Computed values

Task: estimate the r²SCAN result for Hf₃Zr₃FeGa₂ [P6̄2m, hexagonal].
Answer: occupation n_4s per Ga atom 1.2, occupied Ga 4s band center relative to the Fermi level -6.35 eV, occupation n_4p per Ga atom 2.5 and occupied Ga 4p band center relative to the Fermi level -2.01 eV

Task: estimate the r²SCAN result for Zr₁₂TaIn₃ [P4/mmm, tetragonal].
Answer: occupation n_4d per Zr atom 3.1, occupied Zr 4d band center relative to the Fermi level -1.48 eV, occupation n_5d per Ta atom 3.9, occupied Ta 5d band center relative to the Fermi level -1.63 eV, occupation n_5s per In atom 1.1 and occupied In 5s band center relative to the Fermi level -6.28 eV

Q: What does r²SCAN give for Rb₂LiBO₃ [C2, monoclinic]?
A: The occupation n_4p per Rb atom is 5.9, the centroid of the occupied Rb 4p PDOS (E_VBM = 0) is -10.12 eV, the occupation n_2p per B atom is 1.1, the centroid of the occupied B 2p PDOS (E_VBM = 0) is -3.70 eV, the occupation n_2p per O atom is 5.2 and the centroid of the occupied O 2p PDOS (E_VBM = 0) is -2.13 eV.

Q: What does r²SCAN give for L11 PdPt [R-3m]?
A: The occupation n_4d per Pd atom is 9.2, the occupied Pd 4d band center relative to the Fermi level is -2.62 eV, the occupation n_5d per Pt atom is 8.9 and the occupied Pt 5d band center relative to the Fermi level is -3.27 eV.

Q: What does r2SCAN+U+rVV10 give for K2MnSnI6 [R-3]?
A: The occupation n_5p per Sn atom is 1.7, the occupation n_5p per I atom is 5.5 and the centroid of the occupied I 5p PDOS (E_VBM = 0) is -1.80 eV.

Q: What does r2SCAN+rVV10 give for Ba₂PdSi [R3m, rhombohedral]?
A: The occupation n_5p per Ba atom is 6.0, the occupied Ba 5p band center relative to the Fermi level is -14.00 eV, the occupation n_4d per Pd atom is 9.4, the occupied Pd 4d band center relative to the Fermi level is -3.21 eV, the occupation n_3p per Si atom is 3.7 and the occupied Si 3p band center relative to the Fermi level is -1.91 eV.

Task: estimate the r2SCAN+U result for KCrV₂O₇ [P2/c, monoclinic].
Answer: occupation n_2p per O atom 4.8 and centroid of the occupied O 2p PDOS (E_VBM = 0) -3.29 eV

Task: estimate the r²SCAN result for ordered Ga₀.₂₅Al₀.₇₅N [Pmn2₁, orthorhombic].
Answer: occupation n_4s per Ga atom 0.7, centroid of the occupied Ga 4s PDOS (E_VBM = 0) -6.82 eV, occupation n_4p per Ga atom 1.0, centroid of the occupied Ga 4p PDOS (E_VBM = 0) -2.87 eV, occupation n_3p per Al atom 0.8 and centroid of the occupied Al 3p PDOS (E_VBM = 0) -3.00 eV

Q: What does r²SCAN give for RuIr₅ [Cmmm, orthorhombic]?
A: The occupation n_4d per Ru atom is 7.2, the occupied Ru 4d band center relative to the Fermi level is -3.40 eV, the occupation n_5d per Ir atom is 7.8 and the occupied Ir 5d band center relative to the Fermi level is -3.97 eV.

Task: estimate the r2SCAN+U result for α-FeMoO4 [C2/m].
Answer: occupation n_3d per Fe atom 6.1, centroid of the occupied Fe 3d PDOS (E_VBM = 0) -3.66 eV, occupation n_4d per Mo atom 3.3, centroid of the occupied Mo 4d PDOS (E_VBM = 0) -5.89 eV, occupation n_2p per O atom 4.9 and centroid of the occupied O 2p PDOS (E_VBM = 0) -4.40 eV

Q: What does r2SCAN+rVV10 give for Ag₂CuSbSe₄ [I4̄2m, tetragonal]?
A: The occupation n_5p per Sb atom is 2.6, the occupation n_4p per Se atom is 4.7 and the occupied Se 4p band center relative to the Fermi level is -3.42 eV.

Task: estimate the r2SCAN+rVV10 result for Sn₄As₃Se [C2/m, monoclinic].
Answer: occupation n_5s per Sn atom 1.6, occupied Sn 5s band center relative to the Fermi level -6.66 eV, occupation n_5p per Sn atom 2.0, occupation n_4s per As atom 1.7, occupied As 4s band center relative to the Fermi level -10.95 eV and occupation n_4p per As atom 3.6

Task: estimate the r²SCAN result for Sc₂Ni₃Ge₅ [Cmc2₁, orthorhombic].
Answer: occupation n_4p per Ge atom 2.9 and occupied Ge 4p band center relative to the Fermi level -4.24 eV

Task: estimate the r2SCAN+rVV10 result for Ba₉La₂S₁₂ [C2/m, monoclinic].
Answer: occupation n_5p per Ba atom 6.0, centroid of the occupied Ba 5p PDOS (E_VBM = 0) -11.52 eV, occupation n_5d per La atom 1.7, occupation n_4f per La atom 0.2, centroid of the occupied La 4f PDOS (E_VBM = 0) -0.55 eV and occupation n_3p per S atom 5.3

Q: What does r²SCAN give for Ca₂YCu₂Al₇ [R3̄m, rhombohedral]?
A: The occupation n_4d per Y atom is 2.1, the occupied Y 4d band center relative to the Fermi level is -2.29 eV, the occupation n_3d per Cu atom is 9.7, the occupied Cu 3d band center relative to the Fermi level is -3.84 eV, the occupation n_3p per Al atom is 2.6 and the occupied Al 3p band center relative to the Fermi level is -3.13 eV.

Task: estimate the r²SCAN result for Ba₂Ga(OH)₇ [C2/c, monoclinic].
Answer: occupation n_5p per Ba atom 5.9, centroid of the occupied Ba 5p PDOS (E_VBM = 0) -9.83 eV, occupation n_4s per Ga atom 0.5, centroid of the occupied Ga 4s PDOS (E_VBM = 0) -5.51 eV, occupation n_4p per Ga atom 0.8 and centroid of the occupied Ga 4p PDOS (E_VBM = 0) -3.49 eV

Q: What does r²SCAN give for YCo₂GeP [I4mm, tetragonal]?
A: The occupation n_4p per Ge atom is 3.0, the occupied Ge 4p band center relative to the Fermi level is -3.82 eV, the occupation n_3p per P atom is 3.7 and the occupied P 3p band center relative to the Fermi level is -4.92 eV.

Q: What does r²SCAN give for KBaAu2H6 [C2/c]?
A: The occupation n_1s per H atom is 1.2 and the occupied H 1s band center relative to the Fermi level is -6.52 eV.

Q: What does r²SCAN give for Nb₆C₂N [P3̄m1, trigonal]?
A: The occupation n_4d per Nb atom is 4.0, the occupied Nb 4d band center relative to the Fermi level is -2.76 eV, the occupation n_2p per C atom is 3.2, the occupied C 2p band center relative to the Fermi level is -4.48 eV, the occupation n_2p per N atom is 4.0 and the occupied N 2p band center relative to the Fermi level is -5.90 eV.

Task: estimate the r²SCAN result for PrPd₂Si [Pnma, orthorhombic].
Answer: occupation n_5d per Pr atom 2.1, occupied Pr 5d band center relative to the Fermi level -2.85 eV, occupation n_4d per Pd atom 9.3, occupied Pd 4d band center relative to the Fermi level -3.59 eV, occupation n_3p per Si atom 2.9 and occupied Si 3p band center relative to the Fermi level -3.33 eV

Task: estimate the r²SCAN result for TiPdCuAu [I-4m2].
Answer: occupation n_3d per Ti atom 2.8, occupied Ti 3d band center relative to the Fermi level -2.37 eV, occupation n_4d per Pd atom 9.3, occupied Pd 4d band center relative to the Fermi level -3.67 eV, occupation n_3d per Cu atom 9.7 and occupied Cu 3d band center relative to the Fermi level -3.06 eV

Task: estimate the r²SCAN result for Nb₅Zn [Cmmm, orthorhombic].
Answer: occupation n_4d per Nb atom 4.3, occupied Nb 4d band center relative to the Fermi level -1.76 eV, occupation n_3d per Zn atom 9.9 and occupied Zn 3d band center relative to the Fermi level -7.07 eV

Q: What does r²SCAN give for ZrP₂S₆ [P4₂/m, tetragonal]?
A: The occupation n_4d per Zr atom is 2.6, the occupation n_3p per P atom is 2.9, the occupation n_3p per S atom is 4.5 and the centroid of the occupied S 3p PDOS (E_VBM = 0) is -2.50 eV.

Task: estimate the r²SCAN result for Mg14NbGa [Amm2].
Answer: occupation n_4d per Nb atom 5.0, occupied Nb 4d band center relative to the Fermi level -1.42 eV, occupation n_4s per Ga atom 1.6, occupied Ga 4s band center relative to the Fermi level -6.27 eV, occupation n_4p per Ga atom 3.4 and occupied Ga 4p band center relative to the Fermi level -2.58 eV

Task: estimate the r2SCAN+rVV10 result for K₂Cd₂SeS₂ [C2/m, monoclinic].
Answer: occupation n_3p per S atom 5.2 and centroid of the occupied S 3p PDOS (E_VBM = 0) -2.41 eV

Task: estimate the r²SCAN result for Ta₂Rh₅Ga [Pbam, orthorhombic].
Answer: occupation n_4p per Ga atom 2.4 and occupied Ga 4p band center relative to the Fermi level -4.19 eV

Task: estimate the r2SCAN+U result for CuTiF6 [C2/c].
Answer: occupation n_3d per Cu atom 9.0, centroid of the occupied Cu 3d PDOS (E_VBM = 0) -2.74 eV, occupation n_3d per Ti atom 1.7, centroid of the occupied Ti 3d PDOS (E_VBM = 0) -3.81 eV, occupation n_2p per F atom 5.6 and centroid of the occupied F 2p PDOS (E_VBM = 0) -2.78 eV

Task: estimate the r²SCAN result for Ca3Rh2Ga4 [C2/m].
Answer: occupation n_4d per Rh atom 8.5, occupied Rh 4d band center relative to the Fermi level -2.33 eV, occupation n_4s per Ga atom 1.3, occupied Ga 4s band center relative to the Fermi level -6.27 eV, occupation n_4p per Ga atom 2.5 and occupied Ga 4p band center relative to the Fermi level -2.16 eV

Task: estimate the r²SCAN result for Sc₃RuRh₂ [P4/mmm, tetragonal].
Answer: occupation n_3d per Sc atom 1.8, occupied Sc 3d band center relative to the Fermi level -2.19 eV, occupation n_4d per Ru atom 7.6, occupied Ru 4d band center relative to the Fermi level -1.82 eV, occupation n_4d per Rh atom 8.4 and occupied Rh 4d band center relative to the Fermi level -2.55 eV

Q: What does r²SCAN give for Hf2Co3Zn2 [C2/m]?
A: The occupation n_5d per Hf atom is 3.4, the occupied Hf 5d band center relative to the Fermi level is -2.58 eV, the occupation n_3d per Co atom is 7.9, the occupied Co 3d band center relative to the Fermi level is -2.24 eV, the occupation n_3d per Zn atom is 9.9 and the occupied Zn 3d band center relative to the Fermi level is -7.46 eV.

Task: estimate the r²SCAN result for Sc₇C₂Sb₃ [Cmmm, orthorhombic].
Answer: occupation n_3d per Sc atom 1.9, occupied Sc 3d band center relative to the Fermi level -2.54 eV, occupation n_2p per C atom 3.5, occupied C 2p band center relative to the Fermi level -3.09 eV, occupation n_5s per Sb atom 1.6 and occupied Sb 5s band center relative to the Fermi level -10.25 eV

Q: What does r²SCAN give for La3PtGa5O14 [P321]?
A: The occupation n_5d per La atom is 1.0, the centroid of the occupied La 5d PDOS (E_VBM = 0) is -3.26 eV, the occupation n_4f per La atom is 0.2, the centroid of the occupied La 4f PDOS (E_VBM = 0) is -2.44 eV, the occupation n_5d per Pt atom is 7.6 and the centroid of the occupied Pt 5d PDOS (E_VBM = 0) is -3.30 eV.